amorphous indium gallium zinc oxide with an atomic ratio of In:Ga:Zn = 2:3:1, In atom (neighbours O at 2.10, 2.15, 2.18, 2.18, 2.25 and 2.39 Å; nearest metal Ga at 3.07 Å; 4.1 Å from the defect) at an O vacancy with one H 6.0 Å away (charge 0; as H on metal; the missing O was bonded to 1 In and 2 Ga; the metals nearest to the vacant site are In at 2.0 Å, Zn at 2.2 Å, Ga at 2.5 Å, Ga at 3.0 Å and In at 3.1 Å) by r2SCAN (remark: a learned potential made the glass; this form is never the stable one in HSE06) → s contribution to the local spin moment in the PAW sphere 0.008 electrons, p contribution to the atom's net spin in its projector augmented-wave (PAW) sphere 0.004 electrons, d-orbital spin population in the atom's PAW sphere 0.001 electrons
InGaZnO4 in the amorphous state, O atom (neighbours Ga at 1.89 Å (which has 4 O), Zn at 1.93 Å (4 O), In at 2.02 Å (4 O); 3.0 Å from the defect) at an O vacancy with one H 4.1 Å away (charge 0; as H on metal; the missing O was bonded to 2 In, 1 Ga and 1 Zn; the metals nearest to the vacant site are In at 1.9 Å, In at 2.1 Å, Zn at 2.2 Å, Ga at 3.3 Å and Ga at 3.4 Å) by HSE06 on r2SCAN geometries (remark: a learned potential made the glass; it may ionize in a larger cell; this form is never the stable one in HSE06) → s contribution to the local spin moment in the PAW sphere 0.005 electrons, p contribution to the atom's net spin in its projector augmented-wave (PAW) sphere 0.051 electrons
Ga2O3 in the amorphous state, O atom (neighbours Ga at 1.79 Å (which has 3 O), Ga at 1.90 Å (5 O), Ga at 2.21 Å (5 O); 2.64 Å from the defect) at an O vacancy with one H 2.1 Å away (charge 0; as H on metal; the missing O was bonded to 3 Ga; the metals nearest to the vacant site are Ga at 1.1 Å, Ga at 1.8 Å, Ga at 3.0 Å, Ga at 3.5 Å and Ga at 3.7 Å) by HSE06 on r2SCAN geometries (remark: a learned potential made the glass; this form is never the stable one in HSE06) → s contribution to the local spin moment in the PAW sphere 0.004 electrons, p contribution to the atom's net spin in its projector augmented-wave (PAW) sphere 0.084 electrons
non-crystalline In-Ga oxide of metal composition In:Ga = 1:5, O atom (neighbours Ga at 1.86 Å (which has 5 O), Ga at 1.91 Å (4 O), Ga at 1.97 Å (6 O); 2.93 Å from the defect) at an O vacancy with one H 3.3 Å away (charge 0; as H on metal; the missing O was bonded to 3 Ga; the metals nearest to the vacant site are Ga at 1.4 Å, Ga at 1.8 Å, Ga at 2.2 Å, Ga at 3.2 Å and Ga at 3.6 Å) by HSE06 on r2SCAN geometries (remark: a learned potential made the glass; this form is never the stable one in HSE06) → s contribution to the local spin moment in the PAW sphere 0.005 electrons, p contribution to the atom's net spin in its projector augmented-wave (PAW) sphere 0.064 electrons
non-crystalline Ga-Zn oxide of metal composition Ga:Zn = 5:1, Ga atom (neighbours O at 1.82, 1.83, 1.86 and 1.89 Å; nearest metal Ga at 2.90 Å; 4.24 Å from the defect) at an O vacancy with one H 2.5 Å away (charge 0; as H on metal; the missing O was bonded to 2 Ga and 1 Zn; the metals nearest to the vacant site are Ga at 1.7 Å, Ga at 1.8 Å, Zn at 2.4 Å, Ga at 2.9 Å and Ga at 3.1 Å) by r2SCAN (remark: a learned potential made the glass; this form is never the stable one in HSE06) → s contribution to the local spin moment in the PAW sphere 0.001 electrons, p contribution to the atom's net spin in its projector augmented-wave (PAW) sphere 0.002 electrons, d-orbital spin population in the atom's PAW sphere 0.001 electrons
non-crystalline Ga-Zn oxide of metal composition Ga:Zn = 1:1, O atom (neighbours Ga at 1.89 Å (which has 3 O), Ga at 1.90 Å (4 O), Zn at 1.95 Å (4 O); 3.06 Å from the defect) at an O vacancy with one H 3.2 Å away (charge 0; as H on metal; the missing O was bonded to 2 Ga and 1 Zn; the metals nearest to the vacant site are Ga at 1.6 Å, Zn at 1.7 Å, Zn at 2.6 Å, Ga at 3.1 Å and Ga at 3.2 Å) by LAK on r2SCAN geometries (remark: a learned potential made the glass; this form is never the stable one in HSE06) → s contribution to the local spin moment in the PAW sphere 0.005 electrons, p contribution to the atom's net spin in its projector augmented-wave (PAW) sphere 0.052 electrons
non-crystalline Ga-Zn oxide of metal composition Ga:Zn = 1:2, H atom (neighbours Zn at 1.67 Å (which has 3 O), Zn at 1.68 Å (3 O); nearest O at 2.59 and 2.68 Å) at an O vacancy with one H 2.1 Å away (charge 0; as H on metal; the missing O was bonded to 1 Ga and 3 Zn; the metals nearest to the vacant site are Ga at 1.7 Å, Zn at 2.1 Å, Zn at 2.4 Å, Zn at 2.4 Å and Zn at 3.3 Å) by HSE06 on r2SCAN geometries (remark: a learned potential made the glass; it may ionize in a larger cell; this form is never the stable one in HSE06) → s contribution to the local spin moment in the PAW sphere 0.003 electrons